Calculated properties

formula & functional & remark & computed band gap [eV] & experimental value \\
\hline
B-type Tb2O3 & HSE06 & 4f levels left out & 5.49 & Tb2O3 (Ia-3): band gap 3.7 eV \\